Formula	Symmetry	Theory	Remark	Mixing energy relative to H2HgNCl and H2HgNBr in the Pmma structure [meV per atom]
H4Hg2N2BrCl	Pmm2	LDA	doubtful: it includes the strain energy of another functional's geometry	3.475